thermal ALD cycle NbI5 → purge → Si2H6 → purge for NbSi2 on the Si-terminated (10-12) surface of NbSi2, doses: 10 Pa for 2 s then 100 Pa for 10 s, with 5 s purges by a mean-field microkinetic model on optB88-vdW//rev-vdW-DF2 (worse than guessing on published processes) (remark: this model missed its lab check; some by-products' volatility is assumed; saturation is unsure, as dense layers rebuild the surface; self-limited growth) => net Nb growth per cycle (100 °C) 0.29 atoms/nm², net Si growth per cycle (100 °C) 0.58 atoms/nm²